Calculated properties

r²SCAN+D3(BJ) gives UCd2O5 in C2/c (biaxially strained by +3% in the (001) plane) a mean electronic relative permittivity of 4.578 and a long-wavelength refractive index (mean over directions) of 2.140. PBEsol gives CsK2Au3Sb2 in R-3m (remark: doubtful) a mean electronic relative permittivity of 10.78 and a long-wavelength refractive index (mean over directions) of 3.284.